Within optB88-vdW//rev-vdW-DF2, the reaction WCl5* + SiH3* → WCl4* + SiH3Cl* on W(110) (remark: this method puts whole depositions too far uphill) is found to have a reaction energy (each species adsorbed separately) of -0.02 eV. Within HSE06+rVV10 on r2SCAN+rVV10 geometries, Ga single atom + V_Se(top) + V_Se(bottom), same column, in free-standing 1H-MoSe2 monolayer (remark: not checked against measurements) is found to have a barrier to pass through the sheet from where it lands of 1.78 eV. Within scalar-relativistic r2SCAN, the isolated neutral Mg–Tc diatomic system (lowest-lying electronic state obtained) is found to have a highest occupied orbital energy (1.1 Å apart) of -4.02 eV, a highest occupied orbital energy (1.2 Å apart) of -3.81 eV, a highest occupied orbital energy (1.3 Å apart) of -3.57 eV, a highest occupied orbital energy (1.4 Å apart) of -3.86 eV, a highest occupied orbital energy (1.5 Å apart) of -4.33 eV and a highest occupied orbital energy (1.6 Å apart) of -4.55 eV. Within r2SCAN+rVV10, the band of the bend of OH bonded to Hf and Zr (the 2nd highest in wavenumber of 3 such; one mode per cell) at the reacting site after the step O-H* + HfCl4 → O-HfCl3* + HCl on hydroxyl-covered monoclinic ZrO2(-111) with 4.5 bridged OH groups per nm² (cell area 1.3 nm²) (remark: the product may have lower forms; less sure, as it couples to atoms that were held) is found to have a share of the named motion in the band of 51 %. Within DFT-LDA, polar orthorhombic ZrO2 (space group 29) with a cation-site Ge fraction of 6.25% ((001) layer strained biaxially by 0%, random alloy modelled by a single Zr30Ge2O64 SQS, no domain walls, long axis as 1 and polarization direction as 3, fluorite taken as the nonpolar reference) (remark: not checked against measurements) is found to have a piezoelectric constant d33,f of a clamped film (along its normal) of -5.13 pm/V. perovskite-type CaTiO3 co-doped on the Ti sublattice with 1 Mg and 2 Ta per 8 formula units (space group P1, fully optimized lattice, most stable atomic arrangement found) was studied in r2SCAN+rVV10 (remark: not checked against measurements), where its share of O in the valence band edge equals 0.94 and its share of Ti in the conduction band edge equals 0.93. one I atom in Ir(111) (substitutional site, top surface layer) (I shifts off the site during geometry optimization) was studied in rev-vdW-DF2 (remark: this method missed its lab check on pure metals; metastable, as the impurity lies lower away from the site), where its substitution energy (I taken from gaseous HI minus ½ H2, Ir returned to solid Ir) equals -0.46 eV and its segregation energy (from the like site 4.4 Å deep, negative if this site is favored) equals -4.73 eV. The reaction O-H* + HfCp(NMe2)3 → O-Hf(C5H5)(NMe2)2* + HNMe2 (HfCp(NMe2)3 = (cyclopentadienyl)tris(dimethylamido)hafnium) at a full inhibitor layer of bis(dimethylamino)dimethylsilane (bound by SiMe2(NMe2)2 + H* → SiC4H12N* + C2H7N; 1.7 per nm²), less one molecule per cell, on OH-terminated amorphous HfO2 (6.7 OH nm⁻²) (1.19 nm² supercell) was studied in optB88-vdW//r2SCAN+rVV10 (remark: not checked against measurements; from a constrained structure, not a true saddle; one patch of a glass that a learned potential made), where its transition-state energy (relative to the separated reactants) equals -1.14 eV, its activation barrier (from the adsorbed state) equals 0.58 eV and its shift of the transition-state energy by the inhibitor (inhibited less uninhibited surface, each at its best site) equals 0.59 eV. Within a collision-limit estimate on CCSD(T)//PBE0-D3(BJ), the gas-phase reaction [Y(SH)3]2 → 2 Y(SH)3 (remark: not checked against measurements) is found to have a log10 of an upper bound on the high-pressure rate constant in s⁻¹ (200 °C) of -10.5, a log10 of an upper bound on the high-pressure rate constant in s⁻¹ (300 °C) of -5.2 and a log10 of an upper bound on the high-pressure rate constant in s⁻¹ (400 °C) of -1.4. Within DD-RSH-CAM, Ni on Ga's site in zinc-blende GaAs (F-43m) is found to have a distance from the Ni atom to its nearest neighbour, As (charge 0) of 2.45 Å, a displacement of the Ni atom from the lattice site (charge 0) of 0.13 Å, a distance from the Ni atom to its nearest neighbour, As (charge -1) of 2.43 Å and a displacement of the Ni atom from the lattice site (charge -1) of 0.09 Å. the Σ21 (4-21)[11-2] symmetric tilt grain boundary in rock-salt HfN was studied in r2SCAN meta-GGA (remark: not checked against measurements), where its work of separation equals 2.89 J/m². Within r2SCAN+rVV10, N/Cu(111) with 4.6 N atoms nm⁻² adsorbed on the originally clean surface (0.66 nm² surface cell) (remark: a rebuilt layer, which a real surface needn't reach; from a provisional projection) is found to have a mean N-Cu ICOHP (added N bonded to 4 Cu) of -3.06 eV and a mean N-Cu bond order ICOBI (added N bonded to 4 Cu) of 0.39.